Calculated properties

DFT-r2SCAN run on 4H-SiC, nearest-neighbor V_C–Si_C pair, 4H structure, charge state 0, defect point group C1 finished: mean Si–Si distance (defect Si to 4 neighbours) = 2.189 Å, total spin moment m_spin = 0 μ_B